Calculated properties

Q: What does DFT (PBEsol) give for orthorhombic SnCd₄S₃Se₂ [Imm2] (on the lattice of Pb4SnS3Se2)?
A: The computed band gap is 0.00 eV.

Task: estimate the HSE06 hybrid DFT result for tetragonal K₂RbH₂F [I4/mmm] (+1.5% biaxial strain in the (001) plane).
Answer: computed band gap 4.83 eV

Q: What does PBE0 give for Li2LaAlO4 [I-42m] (+2.4% biaxial strain in the (110) plane)?
A: The computed band gap is 7.15 eV.

Q: What does rSCAN give for tetragonal PdSrAs [I4₁md]?
A: The computed band gap is 0.00 eV.

Q: What does DFT (PBEsol) give for hexagonal SnPdY [P6̄2m]?
A: The computed band gap is 0.00 eV.

Q: What does HSE06 hybrid DFT give for anticotunnite lithium sulfide?
A: The computed band gap is 4.93 eV.

Q: What does HSE06 hybrid DFT give for monoclinic CdAg₂GeSe₃Te [Cm] (+0.8% biaxial strain in the (010) plane)?
A: The computed band gap is 0.67 eV.

Task: estimate the HSE06 hybrid DFT result for monoclinic ordered Sn₀.₂Ge₀.₇Si₀.₁ [Cm].
Answer: computed band gap 0.36 eV

Q: What does evGW0@r2SCAN give for monoclinic TaLaBa₂O₆ [C2/m] (-3% biaxial strain in the (001) plane)?
A: The computed band gap is 5.17 eV.

Q: What does HISS+SOC give for monoclinic NiPtSe₄ [C2/m] (on the lattice of PtNiS4)?
A: The computed band gap is 0.00 eV.

Q: What does GW (G₀W₀@HSE06) give for CsZn2BO3Cl2 [R32] (-0.5% biaxial strain in the (0001) plane)?
A: The computed band gap is 6.85 eV.

Task: estimate the r2SCAN+rVV10 result for trigonal NiPb₂F₆ [P3̄].
Answer: computed band gap 3.07 eV

Task: estimate the HSE06 hybrid DFT result for orthorhombic Sn₂Cu₅In [Amm2].
Answer: computed band gap 0.00 eV

Q: What does PBEsol+SOC give for ZrVAs2 [P63mc] (remark: not the ground state)?
A: The computed band gap is 0.00 eV.

Task: estimate the M08-SO result for trigonal ordered WS₀.₇₅Se₁.₂₅ [P3m1].
Answer: computed band gap 2.92 eV

Q: What does DFT-LDA give for tetragonal Sn₂GaZnBa [I4̄m2]?
A: The computed band gap is 0.00 eV.

Q: What does HSE06 hybrid DFT give for cubic HgKNaTe [F4̄3m]?
A: The computed band gap is 1.89 eV.

Task: estimate the HSE06 hybrid DFT result for cubic KRbS [F4̄3m].
Answer: computed band gap 3.13 eV

Task: estimate the HSE06 hybrid DFT result for Zn2HgS3 [I212121].
Answer: computed band gap 1.18 eV

Q: What does HSE12s+SOC give for monoclinic GaLaOSeS [P2₁/m]?
A: The computed band gap is 2.77 eV.

Q: What does DFT (PBEsol) give for cubic barium aluminum niobate (Ba₂AlNbO₆) [Fm3̄m] (+1.2% uniaxial strain along [111])?
A: The computed band gap is 3.05 eV.

Task: estimate the HSE03 result for SrSn2Se3 [P-3m1].
Answer: computed band gap 0.64 eV

Task: estimate the DFT (PBEsol) result for tetragonal GaPt₂Mg [P4/mmm].
Answer: computed band gap 0.00 eV

Q: What does r2SCAN+D3(BJ) give for NaLiCuPS4 [I-4]?
A: The computed band gap is 2.17 eV.